Computed values

At the HSE06 level, chalcopyrite MgSnP2 shows a theoretical band gap of 2.15 eV.
According to r2SCAN, the LiBaYMg2Ag2Sb4 (001) surface in P21/m, monoclinic (remark: may be polar) has a surface energy of 0.43 J/m2.
At the r2SCAN level, the silver copper rhodium oxide AgCuRh2O4 in R-3m, rhombohedral shows a strongest infrared line of 563 cm⁻¹, a strength of the strongest infrared line of 2444 km/mol per formula unit, a strength per volume of all the infrared lines of 31.97 km/mol per Å³, a share of the strongest infrared line in the strength of all of 78 % and a highest vibration at Γ, without the longitudinal shift of 699 cm⁻¹.
According to HSE06, the nickel zirconium sulfide Ni2Zr3S6 in P31m, trigonal has a theoretical band gap of 0.73 eV.